Q: What does PBEsol give for MgRh2TiO6 (space group R3) (temperature: 300)?
A: The lattice thermal conductivity in its best direction at 300 K by the Boltzmann equation in PBEsol is 17.80 W/(m K), the mean lattice thermal conductivity with one isotope of each element at 300 K by the Boltzmann equation in PBEsol is 14.87 W/(m K), the share of the heat-carrying phonons' scattering that is by four-phonon collisions at 300 K by the Boltzmann equation in PBEsol is 3.9 %, the free path beyond which half of the heat is carried at 300 K by the Boltzmann equation in PBEsol is 54.7 nm, the lattice thermal conductivity along a at 300 K by the Boltzmann equation in PBEsol is 13.31 W/(m K) and the lattice thermal conductivity along b at 300 K by the Boltzmann equation in PBEsol is 13.31 W/(m K).

Q: What does PBEsol give for NaAlSn₅ (space group P1) (temperature: 300)?
A: The lattice thermal conductivity in its best direction at 300 K by the Boltzmann equation in PBEsol is 1.01 W/(m K), the mean lattice thermal conductivity with one isotope of each element at 300 K by the Boltzmann equation in PBEsol is 0.87 W/(m K), the share of the heat-carrying phonons' scattering that is by four-phonon collisions at 300 K by the Boltzmann equation in PBEsol is 23.4 %, the free path beyond which half of the heat is carried at 300 K by the Boltzmann equation in PBEsol is 58.2 nm, the lattice thermal conductivity along a at 300 K by the Boltzmann equation in PBEsol is 0.82 W/(m K) and the lattice thermal conductivity along b at 300 K by the Boltzmann equation in PBEsol is 0.95 W/(m K).

Q: What does PBEsol give for tetragonal SiS₂ (space group I4̄2d) (temperature: 300)?
A: The lattice thermal conductivity in its best direction at 300 K by the Boltzmann equation in PBEsol is 11.80 W/(m K), the mean lattice thermal conductivity with one isotope of each element at 300 K by the Boltzmann equation in PBEsol is 10.70 W/(m K), the share of the heat-carrying phonons' scattering that is by four-phonon collisions at 300 K by the Boltzmann equation in PBEsol is 12.6 %, the free path beyond which half of the heat is carried at 300 K by the Boltzmann equation in PBEsol is 33.1 nm, the lattice thermal conductivity along a at 300 K by the Boltzmann equation in PBEsol is 9.89 W/(m K) and the lattice thermal conductivity along b at 300 K by the Boltzmann equation in PBEsol is 9.89 W/(m K).

Task: estimate the PBEsol result for BaSnGeSbAs (space group P4₂) (temperature: 300) (remark: without scattering by electrons).
Answer: lattice thermal conductivity in its best direction at 300 K by the Boltzmann equation in PBEsol 0.36 W/(m K), mean lattice thermal conductivity with one isotope of each element at 300 K by the Boltzmann equation in PBEsol 0.35 W/(m K), lattice thermal conductivity along a at 300 K by the Boltzmann equation in PBEsol 0.36 W/(m K), lattice thermal conductivity along b at 300 K by the Boltzmann equation in PBEsol 0.36 W/(m K) and lattice thermal conductivity along c at 300 K by the Boltzmann equation in PBEsol 0.32 W/(m K)

Task: estimate the PBEsol result for Cu2S (space group P43212) (temperature: 300).
Answer: lattice thermal conductivity in its best direction at 300 K by the Boltzmann equation in PBEsol 1.53 W/(m K), mean lattice thermal conductivity with one isotope of each element at 300 K by the Boltzmann equation in PBEsol 1.43 W/(m K), share of the heat-carrying phonons' scattering that is by four-phonon collisions at 300 K by the Boltzmann equation in PBEsol 11.7 %, free path beyond which half of the heat is carried at 300 K by the Boltzmann equation in PBEsol 15.8 nm, lattice thermal conductivity along a at 300 K by the Boltzmann equation in PBEsol 1.53 W/(m K) and lattice thermal conductivity along b at 300 K by the Boltzmann equation in PBEsol 1.53 W/(m K)
Experimentally, Cu2S (phase not stated) has a thermal conductivity of 0.00418 W/(cm K) (293.2 K, electrical conductivity 370 S/cm).

Q: What does PBEsol give for KAlO2 (space group Pna21) (temperature: 300)?
A: The lattice thermal conductivity in its best direction at 300 K by the Boltzmann equation in PBEsol is 2.55 W/(m K), the mean lattice thermal conductivity with one isotope of each element at 300 K by the Boltzmann equation in PBEsol is 2.30 W/(m K), the share of the heat-carrying phonons' scattering that is by four-phonon collisions at 300 K by the Boltzmann equation in PBEsol is 21.3 %, the free path beyond which half of the heat is carried at 300 K by the Boltzmann equation in PBEsol is 2.2 nm, the lattice thermal conductivity along a at 300 K by the Boltzmann equation in PBEsol is 2.05 W/(m K) and the lattice thermal conductivity along b at 300 K by the Boltzmann equation in PBEsol is 2.55 W/(m K).

Task: estimate the PBEsol result for chalcopyrite AgGaTe₂ (temperature: 300).
Answer: lattice thermal conductivity in its best direction at 300 K by the Boltzmann equation in PBEsol 2.48 W/(m K), mean lattice thermal conductivity with one isotope of each element at 300 K by the Boltzmann equation in PBEsol 2.47 W/(m K), share of the heat-carrying phonons' scattering that is by four-phonon collisions at 300 K by the Boltzmann equation in PBEsol 24.6 %, free path beyond which half of the heat is carried at 300 K by the Boltzmann equation in PBEsol 104.7 nm, lattice thermal conductivity along a at 300 K by the Boltzmann equation in PBEsol 2.44 W/(m K) and lattice thermal conductivity along b at 300 K by the Boltzmann equation in PBEsol 2.44 W/(m K)
In experiments on it, the thermal conductivity is 1 W/(m K) (chalcopyrite, 300 K).

Q: What does PBEsol give for Cu₂SiTe₃ (space group Pnma) (temperature: 300)?
A: The lattice thermal conductivity in its best direction at 300 K by the Boltzmann equation in PBEsol is 2.06 W/(m K), the mean lattice thermal conductivity with one isotope of each element at 300 K by the Boltzmann equation in PBEsol is 1.90 W/(m K), the share of the heat-carrying phonons' scattering that is by four-phonon collisions at 300 K by the Boltzmann equation in PBEsol is 12.2 %, the free path beyond which half of the heat is carried at 300 K by the Boltzmann equation in PBEsol is 25.4 nm, the lattice thermal conductivity along a at 300 K by the Boltzmann equation in PBEsol is 1.62 W/(m K) and the lattice thermal conductivity along b at 300 K by the Boltzmann equation in PBEsol is 1.92 W/(m K).

Task: estimate the PBEsol result for ZnGa₄ON₄ (space group R3m) (temperature: 300, grain: 20).
Answer: lattice thermal conductivity in its best direction at 300 K by the Boltzmann equation in PBEsol 80.69 W/(m K), mean lattice thermal conductivity with one isotope of each element at 300 K by the Boltzmann equation in PBEsol 77.11 W/(m K), share of the heat-carrying phonons' scattering that is by four-phonon collisions at 300 K by the Boltzmann equation in PBEsol 7.0 %, free path beyond which half of the heat is carried at 300 K by the Boltzmann equation in PBEsol 225.1 nm, lattice thermal conductivity along a at 300 K by the Boltzmann equation in PBEsol 80.69 W/(m K) and lattice thermal conductivity along b at 300 K by the Boltzmann equation in PBEsol 80.69 W/(m K)

Q: What does PBEsol give for Ag₂CdP₈ (space group P2₁/c) (temperature: 300)?
A: The lattice thermal conductivity in its best direction at 300 K by the Boltzmann equation in PBEsol is 0.98 W/(m K), the mean lattice thermal conductivity with one isotope of each element at 300 K by the Boltzmann equation in PBEsol is 0.80 W/(m K), the share of the heat-carrying phonons' scattering that is by four-phonon collisions at 300 K by the Boltzmann equation in PBEsol is 20.5 %, the free path beyond which half of the heat is carried at 300 K by the Boltzmann equation in PBEsol is 7.7 nm, the lattice thermal conductivity along a at 300 K by the Boltzmann equation in PBEsol is 0.69 W/(m K) and the lattice thermal conductivity along b at 300 K by the Boltzmann equation in PBEsol is 0.78 W/(m K).